Calculated properties

Calculations on a (100)-oriented trirutile-type Ta2NiO6 surface (7.1 Å thick film) with r²SCAN yield a valence band maximum below the vacuum level of 7.5 eV. With HSE12s, we obtain for a (100)-oriented GdKTe4 surface [P4/nbm, #125] (10.1 Å thick film) a valence band maximum below the vacuum level of 5.1 eV. With GGA-PBEsol, we obtain for a (010)-oriented GaIn2Sc2N5 surface [Immm, #71] (6.8 Å thick film) a valence band maximum below the vacuum level of 4.2 eV. Calculations on a (110)-oriented CdCu2SiS2Te2 surface [Fmm2, #42] (5.8 Å thick film) with HSE yield a valence band maximum below the vacuum level of 6.3 eV. Calculations on a (010)-oriented Zn3CdS2Se2 surface [Cm, #8] (7.9 Å thick film) with r2SCAN+D4 yield a valence band maximum below the vacuum level of 6.1 eV. With r2SCAN+D3(BJ)-ATM, we obtain for an isolated sheet of GaIn7Se8 [Cm, #8] (1L) (remark: doubtful) a valence band maximum below the vacuum level of 6.2 eV. Calculations on a (010)-oriented BiSn2SbSe5 surface [Cm, #8] (11.7 Å thick film) with GGA-PBEsol yield a valence band maximum below the vacuum level of 4.5 eV. Calculations on a (110)-oriented BiAgSr2 surface [Fm-3m, #225] (11.2 Å thick film) with HSE yield a valence band maximum below the vacuum level of 3.0 eV. Calculations on an isolated sheet of BiSbSeTe2 [Cm, #8] (2-layer) with SG4 (remark: doubtful) yield a valence band maximum below the vacuum level of 4.9 eV. With HSE, we obtain for a (010)-oriented Ta2BaO6 surface [C2/m, #12] (7.8 Å thick film) a valence band maximum below the vacuum level of 7.2 eV. Calculations on a (11-20)-oriented PtCs2F6 surface [P-3m1, #164] (6.2 Å thick film) with DFT-LDA yield a valence band maximum below the vacuum level of 6.0 eV. Calculations on an isolated sheet of In4S2Se3Te [Pm, #6] (1L) with DFT-LDA (remark: doubtful) yield a valence band maximum below the vacuum level of 5.8 eV. Calculations on a (010)-oriented Sr3As2 surface [Immm, #71] (11.9 Å thick film) with r2SCAN+rVV10 yield a valence band maximum below the vacuum level of 3.1 eV. Calculations on a (110)-oriented PdCs2S2 surface [Cmc2_1, #36] (10.6 Å thick film) with HSE yield a valence band maximum below the vacuum level of 2.3 eV. With BEEF-vdW, we obtain for the (11-20) surface of LiBaInCl6 [P312] (9.9 Å film) a valence band maximum below the vacuum level of 7.6 eV. With mTASK, we obtain for an isolated sheet of Pt4S3Se5 [Cm, #8] (2-layer) (remark: doubtful) a valence band maximum below the vacuum level of 4.9 eV.